Computed values

| formula | system | theory | remark | result |
|---|---|---|---|---|
| amorphous InGaZnO4 of low density (4.75 g/cm³) | In atom (bonded to 4 O; to 5 O without the defect; 2.44 Å from the defect) at an O vacancy holding two H (charge 0; as two H on metals; the missing O was bonded to 2 In and 1 Ga; nearest metals Ga at 1.7 Å, In at 2.0 Å, In at 2.4 Å, Ga at 3.3 Å and Zn at 3.8 Å) | HSE06 on r2SCAN geometries | such values missed their lab check, which had only other elements; a learned potential made the glass | ¹¹⁵In NQCC (C_Q) -430 MHz |
| amorphous SiO2 with 4.1 OH/nm² | bis(2,4-dimethylpentadienyl)ruthenium adsorbed, 1.45 nm² periodic slab model | r2SCAN+rVV10 | not checked against measurements; one patch of a glass that a learned potential made; the slab has a lower form | energy change on adsorption of the intact molecule (negative if bound) -1.28 eV |